Calculated properties

Q: What does DFT-HSE06 give for TaY₂N₃O (Immm)?
A: The calculated energy gap is 1.21 eV.